PBE0@PBE run on BaAg2S2 in P-3m1, No. 164, (11-20) slab, 4.3 Å film finished: ionization potential (IP) = 5.00 eV
GGA-PBEsol run on Rb2ClBr in P4/mmm, No. 123, (110) slab, 14.5 Å film finished: ionization potential (IP) = 5.39 eV
r²SCAN run on YInScAlN4 in Cm, No. 8 (remark: doubtful: it includes the strain energy of another functional's geometry) finished: energy relative to the composition-weighted average of In2ScAlN4 and Y2ScAlN4 in their Cm forms = 32.23 meV atom⁻¹
GGA-PBE run on zinc-blende gallium(III) arsenide in F-43m, No. 216, V_Ga^×, 32-atom cell, Ga-rich (remark: doubtful: it includes the strain energy of another functional's geometry) finished: E_form = 3.08 eV
mBJ run on silicon in P-1, No. 2 finished: calculated largest E_g near the Fermi energy = 0.826 eV, calculated E_gap (HOMO-LUMO) = 0.826 eV; vs experiment: Si (cubic, Fd-3m): band gap 1.11 eV
GGA-PBE run on chalcopyrite CdSiAs2 in I-42d, (110) surface, 4.2 Å film finished: avg. NN distance r_NN = 2.388 angstrom, geometric slab thickness excluding atomic radii = 3.347 angstrom, shortest interatomic contact = 2.302 angstrom
GGA-PBE run on CoSi2, (111) film, about 12 Å thick, with Ti for the outermost Si finished: calculated E_g = 0.00 eV
revPBE run on ilmenite cadmium metastannate, (11-20) slab, 11.0 Å film finished: ionization potential (IP) = 6.44 eV
RPBE run on NiFe in P-6m2, (11-20) surface, 4.9 Å film finished: E_vac − E_F = 3.75 eV
GGA-PBEsol run on CoNiCu2 in Pmmm, (110) surface, 6.1 Å film finished: avg. NN distance r_NN = 2.401 angstrom, geometric slab thickness excluding atomic radii = 4.117 angstrom, shortest interatomic contact = 2.331 angstrom
GGA-PBEsol run on HfZrSe2Te2 in P2/m, No. 10 finished: unit-cell edge length a = 6.504 angstrom, lattice parameter b = 3.800 angstrom, unit-cell edge length c = 6.559 angstrom
GGA-PBE run on W2B in I4/mcm, neutral H interstitial, under -2% of biaxial strain in the (001) plane, 24-atom cell, B-rich finished: E_form = 0.88 eV